| formula | symmetry | method | remark | result |
|---|---|---|---|---|
| Sr3TiNb2O10 | Cmcm | r2SCAN meta-GGA | without LO-TO splitting | maximum zone-center phonon frequency (no LO-TO splitting) 845 cm^-1 |
| AuI | P4_2/ncm, tetragonal | r2SCAN+rVV10 | - | net magnetic moment μ 0.00 Bohr magnetons per atom |